DFT results

intermetallic LaAu2ZnAl2(11-20) (P-3m1, #164), 8.8 Å thick film by WC -> calculated band gap 0.0 eV